formula, symmetry, system, method, remark, result
fcc Pd, -, -, DFT-PBE, doubtful, density of states within about 0.4 eV of the Fermi level 1.602 states/eV per atom
Sn6C5Ge, "P3m1, trigonal", "arsenic atom occupying a carbon lattice site (site 5 of 5), on 1 of 15 sublattice sites", DFT (r2SCAN), -, density of states within about 0.4 eV of the Fermi level 0.207 states/eV per atom
Sr2NbTiO6, "P4/mmm, tetragonal", "neutral vacant oxygen site (next to 2 Ti), 30-atom host supercell", DFT-PBE, -, density of states within about 0.4 eV of the Fermi level 0.318 states/eV per atom
Ti5C2N3, C2/m, "O substituting for C, 1 in 6", r2SCAN+D3(BJ)-ATM, -, density of states within about 0.4 eV of the Fermi level 0.334 states/eV per atom
TiMoWReS8, "Pmm2, orthorhombic", -, GFN1-xTB (tight binding), doubtful: it relaxed to a cell whose proportions differ from the given one's by over 8%, density of states within about 0.4 eV of the Fermi level 0.509 states/eV per atom; energy of mixing from TiMo2ReS8 and TiW2ReS8 in the Pmm2 structure -20.91 meV/atom
WTiO4, "P-42_1m, tetragonal", "neutral titanium antisite on the tungsten site, 24-atom host supercell", DFT-PBEsol, -, density of states within about 0.4 eV of the Fermi level 0.431 states/eV per atom
HfVN2, "P3m1, trigonal", "neutral vacant vanadium site, +2.4% biaxial strain in the (0001) plane, 36-atom supercell", WC, -, density of states within about 0.4 eV of the Fermi level 0.430 states/eV per atom
La5Sb3, P63/mcm, -, r2SCAN+SOC, -, density of states within about 0.4 eV of the Fermi level 0.935 states/eV per atom